{"formula": "theta-Al2O3", "sg": "C2/m", "case": "Si on Al's site next to Si on Al's site, charge +1, spin 1/2, on the Al site with 4 O at a mean 1.77 Å and the Al site with 4 O at a mean 1.77 Å, about Cs symmetry, nucleus: O with 3 Al at 1.75 to 1.86 Å, 3.1 Å from the atom with the most spin", "xc": "r²SCAN on HSE06 geometries", "remark": "this charge is never the stable one", "e²qQ/h for ¹⁷O [MHz]": 3.19, "Voronoi spin population of the atom [electrons]": 0.039}
{"formula": "quartz (SiO₂)", "sg": "P3₂21", "case": "aluminum replacing silicon neighboring hydrogen at an interstitial site, total spin moment of 1 μB in the -1 charge state and 0 μB in the -2 charge state", "xc": "DD-r²SCAN", "remark": "one charge is never the lowest (negative U); the pair isn't bound at some charges; one vibration describes it poorly; such values missed their lab check", "Huang-Rhys parameter for charge state -1, from the relaxed geometry of charge state -2": 67, "ħω_eff, charge state q = -1, along the -1/-2 configuration coordinate [meV]": 39, "Huang-Rhys parameter for charge state -2, from the relaxed geometry of charge state -1": 35, "ħω_eff, charge state q = -2, along the -1/-2 configuration coordinate [meV]": 71, "full width at half maximum of the emission band at 0 K for hole capture at charge -2 [eV]": 0.74}
{"formula": "the reaction HCHO* → HCO* + H* on Ir(111) precovered with 2.9 CH2CHCH2 per nm²", "case": "1.03 nm² cell", "xc": "RPBE//rev-vdW-DF2", "remark": "any barrier to entering the layer is left out; the saddle is mainly another motion than the bond's breaking", "apparent activation energy relative to the gas-phase reactant [eV]": 0.23}
{"formula": "isolated slab with 6 metal-atom layers built from bulk P42/nmc HfO₂ in the (101) orientation", "case": "indexed on a 3.6 × 3.6 × 5.2 Å cell, with 2 H2O taken up on each face, doped with 1 Al for Hf and 1 interstitial H per 45 Å² cell, dopants in the second cation layer at the face with the lower vacuum level before doping", "xc": "r²SCAN+rVV10", "remark": "this method missed its lab check; the doped film is only metastable; the doped film is only metastable with the dopants in the middle", "E_seg (referenced to the film center, negative if favorable) [eV per Al]": -0.396}
{"formula": "(2×1)-reconstructed Si(100) surface with each dimer atom capped by a single Cl", "case": "etch step (*O)2(*SiCl)SiCl → the surface without it + SiCl2(g) (SiCl2 leaving, with its neighbour's Cl; O inserted in two of its back bonds), 1.18 nm² surface cell", "xc": "HSE06-D3(BJ)//r²SCAN+rVV10", "remark": "its k-points omit Γ, so the gap may be too wide", "calculated gap between the highest occupied and lowest unoccupied levels of the thin slab before reaction, including surface states [eV]": 2.06, "highest occupied orbital energy of the initial slab on the absolute vacuum scale [eV]": -6.56, "position of the slab's lowest empty level prior to reaction, with the vacuum level set to zero [eV]": -4.49}
{"formula": "aqueous conversion of [Cr(C2H8NO)(OH)(H2O)4]³⁺ (octahedral, quartet, ligand bound by 1 alcohol OH, protonated at amine N and coordinated alcohol O) to [Cr(C2H7NO)(H2O)4]³⁺ (octahedral, quartet, ligand bound by 1 alcohol OH and 1 amine N, protonated at coordinated alcohol O)", "case": "balanced by liquid water; ligand, in any protonation state: ethanolamine", "xc": "LC-ωPBE-D3(BJ)/SMD//B3LYP-D4 with no outer waters", "remark": "not checked against measurements", "change in standard Gibbs free energy at 25 °C [kJ/mol]": -3.8}
{"formula": "In-Ga-Zn oxide (amorphous, 2:3:1 metal atomic ratio)", "case": "O atom (bonded to 1 In and 2 Ga; 2.75 Å from the defect) at an O vacancy (charge +2; the missing O was bonded to 2 In and 2 Ga; nearest metals Ga at 2.4 Å, In at 2.5 Å, Ga at 2.6 Å, In at 2.9 Å and In at 3.6 Å)", "xc": "DFT-r2SCAN", "remark": "not checked against measurements; a learned potential made the glass; without the cell's charged background, about 0.2 eV higher per unit of positive charge; with the core hole its sign may differ", "initial-state O 1s core-level binding energy shift relative to the O average in the defect-free film [eV]": 0.47, "initial-state O 1s core-level binding energy shift relative to the same atom in the defect-free structure [eV]": 0.14}
{"formula": "surface-hydroxylated m-HfO₂(-111) (2.3 OH_t and 2.3 OH_br per nm²)", "case": "surface Hf atom (bonded to 6 O, and to O of the adsorbate; 1.5 Å below the adsorbate-free surface's top heavy atom) beside the adsorbed product of the step O-AlMe(OiPr)* + H2O → O-Al(OH)(OiPr)* + CH4 (earlier: AlMe2(OiPr) monomer binds at O-H and loses Me as CH4), adsorbed at a surface density of 0.76 × 10¹⁴ per cm²", "xc": "HSE06 ΔSCF on r²SCAN+rVV10 geometries", "remark": "its lab check passed, but had no case like this; the product may have lower forms; less sure for a transition metal in a compound", "ΔBE(Hf 4f7/2) vs. the substrate peak [eV]": 0.26}
{"formula": "ligand-exchange reaction AlHF₂ + AlH₃ → AlH₂F + AlH₂F in the gas phase", "xc": "collision-limit rate theory on ωB97M-V//ωB97X-D3(BJ)", "remark": "not checked against measurements; no saddle was found, and the real rate may be far lower; the pair may be trapped as a complex", "log10 per-collision reaction probability (upper bound, 100 °C, high-pressure limit)": -0.1, "log10 per-collision reaction probability (upper bound, 200 °C, high-pressure limit)": -0.1, "log10 per-collision reaction probability (upper bound, 300 °C, high-pressure limit)": -0.1, "log10 per-collision reaction probability (upper bound, 400 °C, high-pressure limit)": -0.1}
{"formula": "bare monoclinic ZrO2(-111)", "case": "Si atom (bonded to 3 H and N; one of 2 alike) of intact adsorbed trisilylamine, coverage 0.75 per nm²", "xc": "r²SCAN ΔSCF on r²SCAN+rVV10 geometries", "remark": "its lab check passed, but had no case like this; at best metastable, as a reacted form is lower", "Si 2p3/2 BE (vs. E_vac of the adsorbate-free surface, one-point calibration to experiment) [eV]": 105.91}
{"formula": "pristine Ru(0001) slab", "case": "band of the antisymmetric In-C stretch of CH3 bonded to In (one mode per cell) at the reacting site after the step InMe3 → InMe2* + Me*, cell area 1.0 nm²", "xc": "DFT-PBEsol", "remark": "not checked against measurements; the product may have lower forms", "absolute IR intensity A per cell (E-field perpendicular to the surface) [km/mol]": 0.3}
{"formula": "HfZrO₄", "sg": "P-1", "case": "rhodium replacing hafnium, alloy with ordered site occupancies", "xc": "r²SCAN with HSE06 band edges", "ZPL energy for electron capture by the 0 charge state [eV]": 3.41, "dFC (electron capture, initial charge state 0) [eV]": 0.75, "mean phonon energy ħω for electron capture at q = 0 [meV]": 67, "lower bound to the Huang-Rhys S factor for electron capture at a centre in charge state 0": 11.3, "classical ΔEb for nonradiative electron capture at charge 0 [eV]": 2.34, "PL band width W(300 K) for electron capture by the 0 state [eV]": 0.57}